When an O atom (bonded to 1 In and 2 Ga at 1.78 to 2.11 Å) in amorphous oxide of In and Ga in the atomic ratio 1:1 (sample 3, generated by quenching, no defect introduced) is calculated with LAK on r2SCAN geometries (remark: such values missed their lab check; a learned potential made the glass), the NQCC C_Q for ¹⁷O is 3.59 MHz. We ran ωB97M-V//ωB97X-D3(BJ) on the gas-phase dissociative electron attachment e⁻ + SnMeF3 → SnMeF2 + F⁻ (remark: not checked against measurements) and found that its thermodynamic energy threshold E_thr at 0 K is 1.53 eV. When H at an interstitial site in NbAl3 in #139 (H2 partial pressure of 1 bar, provided no compound precipitates) is calculated with PBEsol on rescaled r2SCAN geometries (remark: not checked against measurements), the log₁₀ c_eq (dissolved H atoms per host atom, T = 100 °C) is -8.2, the log₁₀ c_eq (dissolved H atoms per host atom, T = 400 °C) is -6.1 and the log₁₀ c_eq (dissolved H atoms per host atom, T = 800 °C) is -5.2. We ran DFT-LDA on Si-doped tetragonal Hf0.5Zr0.5O2 (P42/nmc) with 3.12% of the cation sites substituted (fully relaxed, single Zr16Hf15SiO64 SQS) (remark: not checked against measurements) and found that its mean electronic dielectric constant is 5.36. When B on Si's site next to a vacancy of C in 4H-SiC in P63mc (on the hexagonal site of C and the quasi-cubic site of Si, net spin 1 μB at charge 0 and 0 μB at charge -1) is calculated with HISS + one-dimensional multiphonon theory with HSE06 coupling (remark: such values missed their lab check badly, and real capture can be far faster), the σ_n(T = 300 K) for direct multiphonon capture of an electron at a defect of charge 0 is 3.9e-14 cm². When tetrakis(dimethylamido)hafnium adsorbed on a full inhibitor layer of acetic acid (bound by AcOH + OH* → C2H3O2* + H2O; 3.9 per nm²), less one molecule per cell, on amorphous Ta2O5 with 4.7 OH per nm² (1.27 nm² cell, gas at 10 Pa) is calculated with transition-state theory on r2SCAN+rVV10 (remark: not checked against measurements; one patch of a glass that a learned potential made; the slab has a lower form; with estimated vibrations), the log10(θ) at adsorption-desorption equilibrium for the intact molecule, 250 °C, reactions ignored is -7.6. We ran RPBE//r2SCAN+rVV10 on the reaction Cl* + H* → HCl(g) (recombinative desorption) at the two atoms of one dimer (Si-Cl and Si-H) on otherwise clean Si(001)-2×1, with one Ga atom in the nearest like top site that isn't bonded to the site (2.36 nm² cell) (remark: r2SCAN+rVV10 missed its lab check on barriers; a lower path may exist; no saddle was found) and found that its ΔE‡ is 2.34 eV. When the reaction O-H* + Hf(OMe)4 → O-Hf(OMe)3* + MeOH (first ligand exchange) on hydroxylated monoclinic HfO2(-111), with 2.3 terminal OH and 2.3 bridging OH per nm² (1.31 nm² cell) is calculated with r2SCAN+rVV10, the transition-state interatomic distance of the H–O bond made in the reaction is 1.06 angstrom, the transition-state interatomic distance of the Hf–O bond made in the reaction is 2.69 angstrom, the transition-state interatomic distance of the O–H bond broken in the reaction is 1.40 angstrom, the transition-state interatomic distance of the Hf–O bond broken in the reaction is 2.22 angstrom and the lower bound on the magnitude of the imaginary frequency at the transition state is 39 cm⁻¹. We ran HSE06 hybrid DFT on Na in Im-3m (r2SCAN structure) and found that its ballistic-limit conductance per cross-sectional area, current crossing the (001) plane is 0.526 ×10¹⁵ S/m², its ballistic-limit conductance per cross-sectional area, current crossing the (110) plane is 0.525 ×10¹⁵ S/m² and its ballistic-limit conductance per cross-sectional area, current crossing the (111) plane is 0.526 ×10¹⁵ S/m². When an adlayer of CoCp on Al/Co-terminated CoAl(110) (simulation cell of 1.6 nm² in the surface plane) is calculated with rev-vdW-DF2 (remark: a forced packing, past saturation; the program warned about an electronic state), the Φ(θ = 5.0 nm⁻²) is 4.30 eV and the mean Bader charge per adsorbate at 5.0 per nm² is -0.55 e. When S_Ti at the (113) twin boundary in C54 TiSi2 (one solute per 0.72 nm² of boundary, lattice parameters ordered a < b < c) is calculated with RPBE (remark: not checked against measurements; the solute relaxes over 1 Å off that site), the min E_seg vs. substitutional solute in bulk TiSi2 (E_seg < 0: segregation favored) is -2.07 eV. We ran PBEsol + Boltzmann transport with electron-phonon scattering on γ-TiCu in #129 (remark: the same calculation in r2SCAN missed its lab check) and found that its phonon-limited electrical resistivity along a at 295 K is 15.0 micro-ohm cm, its ρ_ph along the c axis at 295 K is 19.8 micro-ohm cm, its 295 K lattice-scattering resistivity ρ_ph (harmonic mean over the three principal axes) is 16.3 micro-ohm cm and its electron mean free path at 295 K, ρλ/ρ_ph is 6.56 nm. We ran scalar-relativistic ωB97M-V on the Br–Rh pair (neutral atoms, isolated) (energies in the center-of-mass system, collision at zero impact parameter, lowest state found) (remark: not checked against measurements) and found that its r_min(E = 1 eV) is 1.797 angstrom, its r_min(E = 3 eV) is 1.722 angstrom, its r_min(E = 10 eV) is 1.569 angstrom, its r_min(E = 30 eV) is 1.369 angstrom, its r_min(E = 100 eV) is 1.121 angstrom and its r_min(E = 300 eV) is 0.892 angstrom. When an inhibitor layer of trimethoxy(phenyl)silane (bound by SiPh(OMe)3 + H* → SiC8H11O2* + CH4O) on amorphous Al2O3 surface bearing 7.2 OH groups per nm² (lateral cell area: 1.11 nm²) is calculated with rev-vdW-DF2//r2SCAN+rVV10 (remark: r2SCAN+rVV10 missed its lab check on layers' densities and losses; one patch of a glass that a learned potential made; sensitive to the site; the full layer is bonded otherwise than a lone molecule; the slab has a lower form), the mean reaction energy of the molecules added between 1.8 and 2.7 per nm² is -0.23 eV and the mean reaction energy of the molecules added between 2.7 and 3.6 per nm² is 0.91 eV. We ran r2SCAN-D4//ωB97X-D3(BJ) on gas-phase negative ion formation via e⁻ + NbOF2 → NbOF + F⁻ (remark: not checked against measurements) and found that its thermodynamic energy threshold E_thr at 0 K is 3.11 eV. When an O atom (bonded to 4 In; 3.74 Å from the defect) at interstitial H (charge -1; as a hydroxyl; nearest metals In at 2.3 Å, In at 2.6 Å, In at 2.7 Å, In at 2.8 Å and In at 3.0 Å) in amorphous In2O3 is calculated with LAK on r2SCAN geometries (remark: such values missed their lab check; a learned potential made the glass; it may ionize in a larger cell; metals trap two of the electrons, and in HSE06 such forms are almost never as stable as charge +1; includes a lasting rearrangement of the glass), the NQCC C_Q for ¹⁷O is 1.82 MHz. We ran RPBE on rescaled rev-vdW-DF2 geometries on C in place of one Ir atom 3.5 Å below the Si-terminated IrSi(011) surface (axes b < a < c, C relaxes off the site) (remark: the same calculation in rev-vdW-DF2 missed its lab check on pure metals; a whole plane shifted sideways, so it may depend on the slab's size) and found that its E_sub (C from CH4(g) − 2 H2(g), Ir to Ir(s)) is 4.50 eV. We ran r2SCAN+rVV10 on rock salt GaN with Sc on 8.33% of the cation sites (stress-free, one quasi-random Ga44Sc4N48 cell) and found that its Q_Bader(Ga), mean is 1.75 e, its Q_Bader(Sc), mean is 1.93 e and its Q_Bader(N), mean is -1.76 e. We ran ωB97M-V//r2SCAN+rVV10 with a CCSD(T) cluster correction on the reaction H2(g) + Cl* → H* + HCl(g) (exchange with a surface group; the two bonds swap partners) at a surface Si atom on Cl-covered Si(110) (1.25 nm² cell) (remark: not checked against measurements; a higher saddle may lie on the way; includes the strain of a crowded layer) and found that its energy barrier measured from the adsorbed state is 2.15 eV, its transition state energy with respect to the isolated reactants is 2.10 eV and its reverse activation energy from the adsorbed products is 2.04 eV. When dissociative electron attachment to gas-phase B(CF3)3 producing B(CF3)2⁻ and CF3 is calculated with r2SCAN-D4//ωB97X-D3(BJ) (remark: not checked against measurements; a ground state's spin is unsure), the thermodynamic energy threshold E_thr at 0 K is 1.72 eV. When thermal ALD of Ru on Ru(10-15) from Ru(acac)2(CO)2, then H2 (doses: 10 Pa for 2 s then 100 Pa for 10 s, with 5 s purges, acac: acetylacetonate) is calculated with a mean-field microkinetic model on r2SCAN+rVV10//rev-vdW-DF2 (worse than guessing on published processes) (remark: this model missed its lab check; every site acts as a step edge in the model; the precursor already loosens a ligand as it lands; the model has no sink for the precursor's carbon, so any that stays limits growth; no growth of Ru, with solid C favoured; that may be false, as this functional puts deposition too far uphill; not yet steady), the net Ru GPC at 100 °C is 0.059 atoms/nm². When the gas-phase ion-pair formation e⁻ + Zr(NMe2)2(OH)2 → Zr(NMe2)(OH)2⁺ + NMe2⁻ + e⁻ is calculated with PBE0-D3(BJ)//ωB97X-D3(BJ) (remark: not checked against measurements), the thermodynamic energy threshold E_thr at 0 K is 8.99 eV. We ran PBE0-D3(BJ)//ωB97X-D3(BJ) on Ti(NH2)(g) dissociating to Ti(g) and NH2(g) (remark: not checked against measurements; a ground state's spin is unsure) and found that its BDE at 0 K is 3.63 eV. We ran transition-state theory with Eckart tunneling on PBE0-D3(BJ)//ωB97X-D3(BJ) on WO2Cl2 + H2 → W(OH)2Cl2 (addition, gas phase) (remark: not checked against measurements; needs a change of spin, so may be far slower; may be far slower at low pressure; a path in another spin may be far faster; strong spin-orbit coupling is left out) and found that its log₁₀ k_∞ at 100 °C (singlet PES, k_∞ in cm³ molec⁻¹ s⁻¹) is -42.5, its log₁₀ k_∞ at 200 °C (singlet PES, k_∞ in cm³ molec⁻¹ s⁻¹) is -37.0, its log₁₀ k_∞ at 300 °C (singlet PES, k_∞ in cm³ molec⁻¹ s⁻¹) is -33.0 and its log₁₀ k_∞ at 400 °C (singlet PES, k_∞ in cm³ molec⁻¹ s⁻¹) is -30.0.